First-principles data

Calculations on the cleavage of the Si–Br bond by water, assisted by H3PO4, in the Si(SiH3)3–Br cluster model of halogen-etched silicon in aqueous solution (3 additional explicit water molecules, 1 M etchant, associative mechanism) with LC-ωPBE-D3(BJ)/SMD//B3LYP-D4 (remark: this method missed its lab check; no saddle was found, so a constrained structure stands in for it) yield a relative Gibbs energy of TS1 (Si-O formation, 25 °C, separated reactants taken as zero) of 38.2 kJ/mol. Calculations on the hydrolytic splitting of the SiF3-OB(OH)2 cluster (borosilicate glass model) at its Si-O linkage by H3O⁺ in acidic aqueous solution (3 additional explicit water molecules, 1 M etchant, associative mechanism) with ωB97M-V/C-PCM//B3LYP-D4 (remark: this method missed its lab check; no saddle was found, so a constrained structure stands in for it; probably too high, as the hydronium must stay beside the bond) yield a relative Gibbs energy of TS1 (Si-O formation, 25 °C, separated reactants taken as zero) of 49.9 kJ/mol. Calculations on Ge-Ge scission by H2O(l) (Ge model cluster: Ge(GeH3)2(OH)-GeH3) (model with 3 extra explicit waters, reacting directly in pure water without forming an adduct) with ωB97M-V/SMD//B3LYP-D4 (remark: this method missed its lab check; no saddle was found, so a constrained structure stands in for it) yield a Gibbs energy at 25 °C of transition state 1 (Ge–O formation with Ge–Ge scission) with respect to the infinitely separated reactants of 142.4 kJ/mol. Calculations on the aqueous cleavage of the Ge-Ge bond of GeH2(GeH3)-GeH3 (a cluster model of germanium) by water (helped by ethylenediamine) (reactants plus 3 explicit H2O, etchant conc. 1 M, direct non-adduct route) with PBE0-D3(BJ)/SMD//B3LYP-D4 (remark: this method missed its lab check; no saddle was found, so a constrained structure stands in for it) yield a Gibbs energy of the first transition state relative to the separated reactants (Ge-O forms, Ge-Ge breaks and 2 H transfers, 25 °C) of 120.7 kJ/mol. With ωB97M-V/C-PCM//B3LYP-D4, we obtain for Si–N bond cleavage in SiH3-NHSiH3 (H-rich nitride or polysilazane model cluster) via acidic hydrolysis with aqueous H3O⁺ (3 additional explicit water molecules, 1 M etchant, associative mechanism) (remark: this method missed its lab check; no saddle was found, so a constrained structure stands in for it) a relative Gibbs energy of TS1 (Si-O formation, 25 °C, separated reactants taken as zero) of 31.8 kJ/mol and a ΔG_TS2 (Si-N breaking + H transfer, T = 25 °C, relative to the free reactants) of 32.0 kJ/mol. With PBE0-D3(BJ)/SMD//B3LYP-D4, we obtain for Ge-H bond oxidation by H2O2 in water (SiGe cluster model GeH(SiH3)F-H) (3 more waters included explicitly, 1 mol dm⁻³ etchant, oxidation proceeds stepwise) (remark: this method missed its lab check; in ωB97M-V/SMD it lies below a neighboring minimum, so is no barrier from that side) a free energy of TS1 with respect to the isolated reactants at 25 °C (Ge–O formation with 2 H transfers) of 57.9 kJ/mol. Calculations on Si-H bond oxidation by H2O2 in water (SiGe cluster model Si(GeH3)2(SiH3)-H) (3 more waters included explicitly, 1 mol dm⁻³ etchant, oxidation proceeds stepwise) with ωB97M-V/SMD//B3LYP-D4 (remark: this method missed its lab check; in ωB97M-V/SMD it lies below a neighboring minimum, so is no barrier from that side) yield a free energy of TS1 with respect to the isolated reactants at 25 °C (Si–O formation with 2 H transfers) of 102.6 kJ/mol. Calculations on Ge-Ge bond cleavage by HF in the germanium cluster model Ge(GeH3)F2-GeH3 in water (reactants plus 3 explicit H2O, etchant conc. 1 M, direct non-adduct route) with LC-ωPBE-D3(BJ)/SMD//B3LYP-D4 (remark: this method missed its lab check; the vibrations don't confirm a saddle) yield a Gibbs energy of the first transition state relative to the separated reactants (Ge-F forms, Ge-Ge breaks and 2 H transfers, 25 °C) of 161.0 kJ/mol. With LC-ωPBE-D3(BJ)/SMD//B3LYP-D4, we obtain for the aqueous oxidation of the Si-Sb bond of SiH2(OH)-SbH2 (a cluster model of antimony-doped silicon) by H2O2 (3 further explicit waters, etchant at 1 mol/L, multistep oxidation) (remark: this method missed its lab check; in ωB97M-V/SMD it lies below a neighboring minimum, so is no barrier from that side) a G(TS1) − G(separated reactants) for Si–O bond formation with H transfer at 25 °C of 76.5 kJ/mol. Calculations on the aqueous cleavage of the Si-O bond of Si(CH3)3-OSi(OH)3 (a cluster model of a silylated oxide or low-k film) by HF (3 further explicit waters, etchant at 1 mol/L, associative path) with ωB97M-V/SMD//B3LYP-D4 (remark: this method missed its lab check; in ωB97M-V/SMD it lies below a neighboring minimum, so is no barrier from that side) yield a free energy of TS1 with respect to the isolated reactants at 25 °C (Si–F formation with 2 H transfers) of 100.9 kJ/mol and a ΔG(TS2, Si–O cleavage + 2 H transfers) vs. separated reactants at 25 °C of 101.2 kJ/mol. With PBE0-D3(BJ)/SMD//B3LYP-D4, we obtain for Ge-Ge scission by H2O(l) (Ge model cluster: Ge(GeH3)(OH)2-GeH3) (associative reaction in pure water with 3 more waters included explicitly) (remark: this method missed its lab check; in ωB97M-V/SMD it lies below a neighboring minimum, so is no barrier from that side) a G(TS1) − G(separated reactants) for Ge–O bond formation with H transfer at 25 °C of 94.5 kJ/mol and a free energy of the third transition state (2 hydrogen transfers) relative to the isolated reactants at 25 °C of 123.1 kJ/mol. With PBE0-D3(BJ)/SMD//B3LYP-D4, we obtain for the aqueous oxidation of the Si-Si bond of Si(OH)-Si across the dimer of a nine-atom cage cut from Si(100) and capped with H (a cluster model of silicon) by peracetic acid (3 more waters included explicitly, 1 mol dm⁻³ etchant, oxidation proceeds stepwise) (remark: this method missed its lab check; in ωB97M-V/SMD it lies below a neighboring minimum, so is no barrier from that side) a G(TS1) − G(separated reactants) for Si–O bond formation with H transfer at 25 °C of 71.5 kJ/mol. Calculations on the aqueous-phase oxidation of SiH2F-GeH3 (a cluster representing SiGe) at the Si-Ge bond by the HO2⁻ ion (3 more waters included explicitly, 1 mol dm⁻³ etchant, oxidation proceeds stepwise) with ωB97M-V/SMD//B3LYP-D4 (remark: this method missed its lab check; no saddle was found, so a constrained structure stands in for it; in ωB97M-V/SMD it lies below a neighboring minimum, so is no barrier from that side) yield a relative Gibbs energy of TS1 (Si-O formation, 25 °C, separated reactants taken as zero) of 14.9 kJ/mol. With PBE0-D3(BJ)/SMD//B3LYP-D4, we obtain for nucleophilic attack by F⁻(aq) on the SiON model cluster Si(OSiH3)2(NH2)-OSiH3 with rupture of the Si–O bond (3 additional explicit water molecules, 1 M etchant, associative mechanism) (remark: this method missed its lab check; in ωB97M-V/SMD it lies below a neighboring minimum, so is no barrier from that side) a relative Gibbs energy of TS1 (Si-F formation, 25 °C, separated reactants taken as zero) of 44.8 kJ/mol. With r²SCAN-D4/SMD//B3LYP-D4, we obtain for the aqueous cleavage of the Ge-O bond of GeH(GeH3)2-OH (a cluster model of germanium) by F⁻ (3 additional explicit water molecules, 1 M etchant, associative mechanism) (remark: this method missed its lab check; no saddle was found, so a constrained structure stands in for it) a relative Gibbs energy of TS1 (Ge-F formation, 25 °C, separated reactants taken as zero) of 63.0 kJ/mol and a free energy of the third transition state (Ge-O bond breaking) with respect to the isolated reactants at 25 °C of 82.6 kJ/mol. Calculations on the cleavage of the Ge–O bond by aqueous F⁻ in the GeH2(SiH3)-OH cluster model of SiGe (3 additional explicit water molecules, 1 M etchant, associative mechanism) with ωB97M-V/C-PCM//B3LYP-D4 (remark: this method missed its lab check; no saddle was found, so a constrained structure stands in for it) yield a relative Gibbs energy of TS1 (Ge-F formation, 25 °C, separated reactants taken as zero) of 49.7 kJ/mol and a free energy of the third transition state (Ge-O bond breaking) with respect to the isolated reactants at 25 °C of 86.3 kJ/mol.